DFT results

* ScSb3Se4Te2, sheet, uniaxially strained in-plane by +3%, normal to a shortest lattice vector, remaining dimensions unchanged: DFT-LDA electron effective mass 0.19 m_e